DFT results

Formula	Symmetry	Case	Method	Result
Ca2PdPt	#225	-	GGA-PBEsol	density 7.77 g/cm³; total density of states (TDOS) at EF 0.23 per eV per atom
mitrofanovite Pt3Te4	-	-	rev-vdW-DF2	density 10.90 g/cm³; energy relative to competing phases -8 meV atom⁻¹; total density of states (TDOS) at EF 0.33 per eV per atom
Ac2MgO6Sn	#14	-	r²SCAN	B0 138 GPa
GaLu3O6	#36	-	r²SCAN	r2SCAN electronic dielectric constant 3.95
BaCFLiO3	#174	-	the Bethe-Salpeter equation (on r2SCAN's bands)	BSE binding energy of the lowest singlet exciton 2.946 eV; energy offset ΔE of the lowest optically bright exciton from the lowest singlet state 2210 meV; total oscillator strength per unit volume of the lowest-energy bright exciton 0.51 per nm³; oscillator strength of the first bright exciton along its strongest polarization direction 0.8 per nm³; singlet–triplet energy gap ΔEST 294.9 meV
Tc3Zr	#225	-	GGA-PBEsol	density 10.32 g/cm³; total density of states (TDOS) at EF 1.18 per eV per atom
P3Pd5Sr	#63	-	PBEsol, at 300 K with vibrations	atomic volume at 300 K with phonon contributions (PBEsol) 16.81 A^3/atom
ClO7TaW	#2	-	r²SCAN	ΔHf -1.91 eV/atom
Ca2SbSn5	#123	compare: mixture	LDA against the same mixture	formation energy with respect to competing phases (LDA) -18 meV atom⁻¹
CdMn2O3	#44	-	r2SCAN+U	density 5.26 g/cm³; energy relative to competing phases 45 meV atom⁻¹
CuHfS3Tl	#63	-	r²SCAN	high-frequency dielectric constant 8.73; wavenumber of the lowest optical phonon at the Γ point 29 cm^-1; highest zone-centre phonon wavenumber with the longitudinal-optical (LO) correction 347 cm^-1
CuZn3RhO5	R3m	temperature: 300	Boltzmann equation in PET-MAD, on a structure that the potential relaxed and DFT didn't	wave-like tunneling fraction of κL at 300 K from the Boltzmann transport equation with a machine learning potential 1 %; relative contribution of four-phonon processes to the scattering of heat-carrying modes at 300 K, from the Boltzmann transport equation with a machine-learned potential 12 %; phonon mean free path at 50% cumulative lattice thermal conductivity at 300 K (BTE, machine-learning potential) 65.9 nm